DFT results

Within GGA-PBEsol, the gallium–vacancy pair (Ga$_\text{Ir}$–V$_\text{Ir}$) in fcc Ir (lowest-energy structure on the migration pathway) (remark: this method missed its lab check) is found to have a relaxation volume of -4.9 Å³.